DFT results

Compound, Case, Method, Remark, Result
reaction Ru(acac)2(CO)2* → Ru(acac)2(CO)* + CO* on Ru(10-15), acac: acetylacetonate, RPBE//rev-vdW-DF2, this method puts whole depositions too far uphill, ΔE_rxn (species adsorbed separately) -1.67 eV
Ge(111) covered by 1 ML H (one per top Ge atom), "etch step I(g) → I (on the site's own Ge), with none of the surface's bonds parted (the first reaction of I• near the Ge-Ge back bond of (*Ge)3GeI), in-plane supercell area: 1.25 nm2", HSE06-D3(BJ)//r²SCAN+rVV10, this method missed its lab check on barriers; a barrierless path may exist; a lower path may exist; another bond may react more easily; its electronic state is in doubt; semilocal DFT tends to lower or remove radicals' barriers; the saddle may be that of another motion, activation energy from the adsorbed state 0.54 eV